Computed values

K2TiO3 [Cmcm], temperature: 300 / r²SCAN / lattice contribution to the thermal conductivity at 300 K, maximized over direction (Boltzmann equation, r2SCAN functional) 4.58 W/m-K / lattice thermal conductivity along the least conductive direction at 300 K (r2SCAN) 1.24 W/m-K / lattice thermal conductivity anisotropy κ_max/κ_min at 300 K (r2SCAN) 3.7 / isotropic average of the lattice thermal conductivity tensor at 300 K without isotopic disorder (phonon Boltzmann equation, r2SCAN meta-GGA) 2.45 W/m-K / r2SCAN Boltzmann-equation mean phonon linewidth relative to frequency at 300 K 6.4 % / phonon mean free path at 50% cumulative lattice thermal conductivity at 300 K (BTE, r2SCAN) 3.0 nm
CaPdSb [F-43m] / r²SCAN / average volume per atom 24.2 A^3/atom
Cr3Si-type Nb₃Sb / r²SCAN / signed spin polarisation of the current (majority +, minority −) 0.0 %
Hf2CAs [P63/mmc] / r²SCAN / crystal density 11.64 g/cm3 / E_hull (compound itself excluded from the hull) 20 meV atom⁻¹ / cohesion energy 6.90 eV per atom / density of states at the Fermi level 0.46 per eV per atom
AgBaGe [P6₃/mmc] / r²SCAN / crystal density 6.09 g/cm3 / cohesion energy 3.38 eV per atom / density of states at the Fermi level 0.876 per eV per atom
Cs2(N3)(OH) [Pnma] / r²SCAN / crystal density 3.74 g/cm3 / E_hull (compound itself excluded from the hull) 27 meV atom⁻¹ / cohesion energy 3.67 eV per atom
SnIrY [P-62m] / r2SCAN+rVV10 / net magnetic moment μ 0.00 μB per atom
Na2H(OH) [R3m] / r²SCAN (remark: without LO-TO splitting) / highest Γ-point phonon frequency 3730 cm⁻¹
SnTiO₃ [R-3] / HSE06 / calculated minimum direct band gap 2.99 eV / crystal density 4.17 g/cm3 / E_hull (compound itself excluded from the hull) 7 meV atom⁻¹
BiPbAu [F-43m] / anisotropic Eliashberg theory in PBEsol / superconducting transition temperature from anisotropic Eliashberg theory 0.4 K
In₃AsSe₂S [R3m] / HSE06+D3 / formation energy from the elements -0.53 eV per atom
strontium silicofluoride [R-3] / r²SCAN (remark: without LO-TO splitting) / highest Γ-point phonon frequency 721 cm⁻¹
BeTcNb₂ [Fm-3m] / r²SCAN / formation energy from the elements -0.02 eV per atom
Cs₂GeSbAs [P-1] / r2SCAN+rVV10 / net magnetic moment μ 0.00 μB per atom
InSb₂S₄Cl [C2/m] / r2SCAN+rVV10 / maximum eigenvalue of the hole effective-mass tensor 4.57 m0 / energy separation between the highest and second-highest valence bands at the VBM k-point 0.28 eV / smallest vertical gap to the next band up among states near the conduction band edge 0.03 eV / minimum splitting between the top two valence bands near the VBM 0.07 eV / hole effective mass averaged in the layer plane 0.97 m0
VMgNaO₄ [Cmcm], temperature: 300 / Boltzmann equation in r2SCAN / isotropic average of the lattice thermal conductivity at 300 K at the r2SCAN level 2.9 W/m-K / lattice thermal conductivity along the least conductive direction at 300 K (BTE, r2SCAN) 2.62 W/m-K / ratio of maximum to minimum directional lattice thermal conductivity at 300 K from the Boltzmann transport equation with the r2SCAN functional 1.26 / r2SCAN Boltzmann-equation mean phonon linewidth relative to frequency at 300 K 5.0 % / proportion of κL due to wave-like phonon tunnelling at 300 K (Boltzmann equation, r2SCAN) 21 %
Hg₃Te₂Cl₂ [I2₁3] / r2SCAN+rVV10 / maximum eigenvalue of the hole effective-mass tensor 2.24 m0 / energy separation between the highest and second-highest valence bands at the VBM k-point 0.11 eV / smallest vertical gap to the next band up among states near the conduction band edge 0.00 eV / minimum splitting between the top two valence bands near the VBM 0.01 eV / max(me*, mh*) over all directions 2.24 m0 / heavier of the conduction- and valence-band DOS masses 8.93 m0
Cd₂CaP₂ [P-3m1] / r²SCAN / static dielectric constant 20.2
CuRbO₂ [Cmcm] / r2SCAN+rVV10 / net magnetic moment μ 0.00 μB per atom
Sc₂BaSi₃O₁₀ [P2₁/m] / r2SCAN, quasi-harmonic to first order / r²SCAN orientation-averaged coefficient of linear thermal expansion at 300 K 5.3 ppm/K / linear thermal expansivity α averaged from 300 K to 1000 K using the r2SCAN meta-GGA 6.6 ppm/K / r2SCAN Grüneisen parameter γ at 300 K 0.80 / (∂P/∂T)_V at 300 K (r2SCAN) 1.79 MPa/K
Hg₂SrBa₂ [P4/mbm] / r2SCAN+rVV10, for the best-conducting or the mean polarisation (remark: above a zero of ε1 at 4.08 eV that is too damped to count) / energy of the lowest-lying plasmon mode for the most conducting or the mean polarization 7.16 eV
HfBr₂Cl₂ [P2/c] / r2SCAN+rVV10 / lowest optical phonon frequency 36 cm⁻¹ / highest zone-centre vibrational frequency including the LO shift 308 cm⁻¹ / total hyperbolic bandwidth 101 cm⁻¹ / lowest polar transverse optical phonon frequency ωTO 50 cm⁻¹
magnesium diazide [C2/m] / r2SCAN+rVV10 / average volume per atom 12.6 A^3/atom
IrLu₂Si₃ [P6/mmm] / r2SCAN+rVV10 / maximum plasma frequency over all directions 4.77 eV / difference between the maximum and minimum plasma frequencies 1.62 eV
TaSiAs [P4/nmm] / r2SCAN+rVV10 / formation energy from the elements -0.57 eV per atom
Ga₂Zn₂Er [I4/mmm] / r²SCAN / crystal density 8.25 g/cm3 / E_hull (compound itself excluded from the hull) -35 meV atom⁻¹ / density of states at the Fermi level 0.19 per eV per atom
RhThP [P6₃/mmc], element: Rh / r2SCAN, with a core hole / average Rh 3d5/2 binding energy (core-hole method) 307.23 eV / maximum Rh 3d5/2 BE difference between sites 0.00 eV
Re3BeAlSi4 [I4mm] / LDA / reflectivity at 58.4 nm (TDDFT) 42.7 % / reflectivity at 30.4 nm (TDDFT) 0.33 % / inverse absorption coefficient α⁻¹ at 58.4 nm from time-dependent density functional theory 11.1 nm / inverse absorption coefficient α⁻¹ at 30.4 nm from time-dependent density functional theory 73.5 nm
ScBi₂KO₆ [R3] / r²SCAN / net magnetic moment μ 0.00 μB per atom
In₂Na₄H [Cmmm] / r2SCAN+rVV10 / lowest principal plasma energy 3.72 eV / solar absorptance αs (flat surface) 52 % / plasmonic quality factor −ε1/ε2 at 633 nm 0.00 / optical reflectivity at a wavelength of 633 nm 33 % / daylight transmittance at a film thickness of 10 nm 37 % / polarization-dependent reflectance difference (633 nm) 45 points
Ca₆N₃H₂I [P-3m1] / r2SCAN+rVV10 / net magnetic moment μ 0.00 μB per atom
ordered NaZnAs₀.₅P₀.₅ [Pmmn] / r²SCAN / maximum zone-center phonon frequency without the nonanalytic correction 350 cm⁻¹